MACE-MPA-0 (machine-learned potential) gives La3YNi4 (Cm) a transverse sound velocity vt of the polycrystalline aggregate of 1.456 km s⁻¹ and a Debye characteristic temperature from elastic data of 174.0 K.
DFT (PBEsol) gives CaAu2GaAl (I-4m2) a wavenumber of the lowest-lying optical phonon at the Brillouin zone centre (negative if imaginary) of 60.14 cm^-1, a ρph(300 K) in the ab plane of 14.33 μΩ-cm, a c-axis electron-phonon resistivity at 300 K of 22.02 μΩ-cm, a λep of 0.596 and a mean free path of electrons at 300 K of 6.819 nm.
DFT (r2SCAN) predicts that HfPdAgAl (F-43m) (at 10 gigapascals) has a mean density of states in a window of roughly ±0.2 eV centred on EF of 0.348 states/eV per atom and a Fermi velocity averaged over the Fermi surface of 5.567 10⁵ m/s.
mBEEF gives NbMo (Cmm2) a mean density of states in a window of roughly ±0.2 eV centred on EF of 0.655 states/eV per atom.
PET-OMat-S (machine-learned potential) predicts that ScInS2 (R3m) has a K0 of 48 GPa.
PBEsol+DMFT predicts that TiTa2WN4 (P3m1) has a largest screened d-shell local moment in the paramagnetic phase of 0.120 μB, a highest instantaneous on-site magnetic moment of the d electrons of 1.448 μB and a mass enhancement m*/m of 1.116.
DFT (PBEsol) predicts that Zr2PtPd (Cmmm) has a K0 of 151 GPa.
DFT (r2SCAN) predicts that MgCd2STe2 (C2) (remark: doubtful) has a volume of 28 Å³/atom.
DFT (PBEsol) gives CsNaCdS2 (I-4m2) a C13 of 12.46 GPa, a C33 of 33.47 GPa, a C44 of 7.73 GPa, a Poisson's ratio νH in the Hill approximation of 0.275, a longitudinal sound velocity vl (polycrystalline) of 3.148 km s⁻¹ and a transverse sound velocity vt of the polycrystalline aggregate of 1.755 km s⁻¹.
As measured, unstrained Ag3Sb (phase not stated) has a band gap of 0 eV (metallic, no gap). HISS+SOC gives Ag3Sb (Pmmn) ((010) plane strained biaxially by +1.5%) a calculated energy gap of 0.0 eV.
DFT (r2SCAN) predicts that GeSiO4 (Cmmm) (applied [001]–[100] shear of +4.5%) has a wavenumber of the lowest-lying optical phonon at the Brillouin zone centre (negative if imaginary) of 193.4 cm^-1, an average κL at 300 K of 52.26 W/m·K and an isotopically pure lattice thermal conductivity κ_pure at 300 K, averaged over x, y and z of 54.83 W/m·K.
DFT (PBEsol) gives spinel CdIn2O4 (Fd-3m) ((110) plane strained biaxially by +2%) a wavenumber of the lowest-lying optical phonon at the Brillouin zone centre (negative if imaginary) of 78.46 cm^-1.